At the r²SCAN+rVV10 level, the band of the O-H stretch of OH bonded to Si (2 modes per cell) at the reacting site before the step O-H* + SiMe3(OMe) → O-SiMe2(OMe)* + CH4 on amorphous SiO2 slab bearing 4.1 OH per square nanometer of surface (lateral cell size 1.5 nm²) (remark: not checked against measurements; one small patch, and a learned potential made the glass) shows an infrared band strength per cell for out-of-plane polarisation of 110 km/mol.